cubic Sr<sub>2</sub>AlNbO<sub>6</sub> (Fm-3m, cubic), substitutional Ir on the Nb site, site fraction 1/4 | GGA-PBEsol (remark: doubtful: two programs disagree under PBEsol) | largest local spin magnetic moment μ<sub>spin</sub>: 0.777 μB
monoclinic Cu<sub>2</sub>CoCrO<sub>4</sub> (C2/m, monoclinic) | r²SCAN+rVV10 | largest local spin magnetic moment μ<sub>spin</sub>: 2.498 μB
orthorhombic NiSO<sub>4</sub> (Cmcm, orthorhombic) | DFT-LDA (remark: not the ground state) | largest local spin magnetic moment μ<sub>spin</sub>: 1.607 μB [expt.: ordered moment = 2.1 μB (CrVO4 type, for Ni, neutron diffraction)]
hexagonal La<sub>3</sub>CrAlS<sub>7</sub> (P6<sub>3</sub>, hexagonal) | GGA-PBEsol (remark: doubtful: the moment doesn't fit the electron count, so bands are partly filled on this k-mesh) | largest local spin magnetic moment μ<sub>spin</sub>: 3.112 μB